{"compound": "Ba7Cu8PdSi16O48", "space_group": "Cm", "method": "HSE06 hybrid DFT", "volume per atom [Å³ per atom]": 13.9}
{"compound": "ordered In0.8Al0.2As", "space_group": "R3m", "method": "HSE06 hybrid DFT", "calculated direct band gap [eV]": 0.75, "calculated Eg^SOC [eV]": 0.62}
{"compound": "Co5Pt4", "space_group": "I4/mmm", "system": "(4 1 1)-oriented surface", "method": "r2SCAN meta-GGA", "γ_surf [J m-2]": 2.00}
{"compound": "TlHfO(AsO4)", "space_group": "Pna21", "method": "r2SCAN meta-GGA", "EST(h⁺) [eV]": 1.11, "self-trapped hole (STH) level above Ev [eV]": 2.66}
{"compound": "Pt5Ga3", "space_group": "Pbam", "system": "(0 3 1)-oriented surface", "method": "r2SCAN meta-GGA", "γ_surf [J m-2]": 1.34}
{"compound": "Ni2InSn2Sb", "space_group": "R-3m", "method": "DFT (PBEsol)", "calculated band gap Eg [eV]": 0.00}
{"compound": "ordered Ba0.875Ca0.125O", "space_group": "Fm-3m", "method": "r2SCAN meta-GGA", "volume per atom [Å³ per atom]": 20.4}
{"compound": "Nd2ReO5", "space_group": "I4/m", "method": "HSE06 hybrid DFT", "remark": "4f levels left out", "calculated direct band gap [eV]": 2.11, "calculated Eg^SOC [eV]": 1.96}
{"compound": "Rh2W3O12", "space_group": "R-3", "method": "r2SCAN+U", "calculated band gap Eg [eV]": 2.02}
{"compound": "Hf4In3AlC2", "space_group": "P-6m2", "method": "r2SCAN+rVV10", "heat of formation [eV per atom]": -0.59}
{"compound": "Ac3AlTe6", "space_group": "P21212", "method": "HSE06 hybrid DFT", "calculated band gap Eg [eV]": 1.09}
{"compound": "Fe4AlSi3", "space_group": "R3", "method": "r2SCAN meta-GGA", "bulk modulus B [GPa]": 180}
{"compound": "Ba2SrBeO4", "space_group": "P-3c1", "method": "G0W0 from r2SCAN", "calculated G₀W₀ quasiparticle band gap [eV]": 5.02}
{"compound": "Zn4Be12PoSe15", "space_group": "R3m", "method": "r2SCANh", "heat of formation [eV per atom]": -0.87}
{"compound": "Nb2Se", "space_group": "P4/nmm", "method": "r2SCAN meta-GGA", "net spin moment [μB/atom]": 0.00}
{"compound": "Hf5O2N5", "space_group": "C2/m", "method": "r2SCAN meta-GGA", "heat of formation [eV per atom]": -2.32}
{"compound": "Sr6Yb2As2Te5", "space_group": "R-3m", "method": "r2SCAN+rVV10", "volume per atom [Å³ per atom]": 34.5}
{"compound": "Hf3N", "space_group": "R-3m", "system": "(10-14)-oriented surface", "method": "r2SCAN meta-GGA", "γ_surf [J m-2]": 1.79}
{"compound": "Ti2BC", "space_group": "P-3m1", "method": "a learned potential, on a structure that the potential relaxed and DFT didn't", "E_f (MLIP energy and geometry, not DFT-relaxed) [eV per atom]": -0.868, "ΔE_MLIP vs. competing phases (MLIP-relaxed, not DFT-relaxed) [meV/atom]": 41}
{"compound": "YCdGaGe", "space_group": "P-3m1", "method": "r2SCAN meta-GGA", "volume per atom [Å³ per atom]": 22.3}
{"compound": "GeNb4Se8", "space_group": "R3m", "method": "r2SCAN+rVV10", "remark": "the magnetic order is undecided", "largest site-resolved magnetic moment [Bohr magnetons]": 0.14, "μ0M [T]": 0.00, "modulus of the electron spin polarization P(EF) [%]": 35, "energy advantage of parallel spin alignment over the best alternative arrangement [meV per magnetic atom]": 2}
{"compound": "Dy2W3O12", "space_group": "R-3c", "method": "r2SCAN meta-GGA", "heat of formation [eV per atom]": -2.86, "measured": "Dy2W3O12 (C2/c): formation enthalpy -4636 kJ/mol (298 K)"}
{"compound": "MgGaI3", "space_group": "Pnma", "method": "r2SCAN meta-GGA", "density ρ [g cm⁻³]": 4.34, "formation energy with respect to competing phases [meV/atom]": 55, "atomization energy per atom [eV per atom]": 2.51}
{"compound": "Be2BO2(BO3)", "space_group": "Ima2", "method": "r2SCAN meta-GGA", "heat of formation [eV per atom]": -2.75}